r2SCAN predicts that KCo2As2 (space group I4/mmm) has a volume per atom of 19.1 Å3/atom.